DFT results

beta-ZrI2 by rev-vdW-DF2 => energy of a P21/m structure above this one 0.000 eV/atom